Simulation summary

| compound | space group | case | theory | remark | minimum principal value of the onsite force-constant tensor Φ_ii of the scandium atom [eV/Å²] | middle eigenvalue of the on-site force-constant matrix of Sc [eV/Å²] | on-site force constant of Sc along the stiffest direction [eV/Å²] |
|---|---|---|---|---|---|---|---|
| 3C-SiC | F-43m | Sc on C's site, charge +3, Sc relaxed off the site, like an interstitial beside a vacancy | DFT (PBEsol) | from a small supercell, whose images affect the defect strongly | 5.4 | 12.5 | 26.4 |